DFT results

With PBEsol+DMFT, we obtain for Zn_{Fe} (next to 4 B, 8 Co, 1 Fe and 2 Ni) in orthorhombic Fe₃Co₄NiB₄ (space group Cmm2) (1 in 9) a largest lasting moment of a d shell in the paramagnet of 1.296 μB and a largest instantaneous moment of a d shell of 2.096 μB.

With PBEsol+DMFT, we obtain for the (10-10) surface of Mo2CrRuN4 (space group P-3m1) (4.9 Å film) a largest lasting moment of a d shell in the paramagnet of 0.381 μB, a largest instantaneous moment of a d shell of 1.902 μB and a mass enhancement of the quasiparticles of 1.311.

Calculations on Co_{Ni} in monoclinic NiS₆F₂ (space group C2/m) (1 in 4) with PBEsol+DMFT (remark: not the ground state) yield a largest lasting moment of a d shell in the paramagnet of 2.911 μB and a largest instantaneous moment of a d shell of 2.933 μB.

With PBEsol+DMFT, we obtain for Co_{Mg} in rhombohedral MgCN₂ (space group R-3m) (1 in 16) a largest lasting moment of a d shell in the paramagnet of 2.819 μB and a largest instantaneous moment of a d shell of 2.856 μB.

Calculations on Zr substituting for La (18-fold site) in LaCo4B (space group P6/mmm) (1 in 6) with PBEsol+DMFT yield a largest lasting moment of a d shell in the paramagnet of 1.068 μB and a largest instantaneous moment of a d shell of 1.671 μB.

With PBEsol+DMFT, we obtain for tetragonal Rb₂VCl₅Br (space group I4mm) a largest lasting moment of a d shell in the paramagnet of 1.066 μB and a largest instantaneous moment of a d shell of 1.673 μB.

Calculations on P_{O} (next to 1 Mg and 2 Mo) in wolframite-type MgMoO₄ (space group P2/c) (6.25% P) with PBEsol+DMFT yield a largest lasting moment of a d shell in the paramagnet of 0.873 μB and a largest instantaneous moment of a d shell of 1.661 μB.

With PBEsol+DMFT, we obtain for a tetragonal RhIn₄(001) slab (space group P4/mmm) (12.0 Å film) a largest lasting moment of a d shell in the paramagnet of 0.054 μB, a largest instantaneous moment of a d shell of 1.121 μB and a mass enhancement of the quasiparticles of 1.039.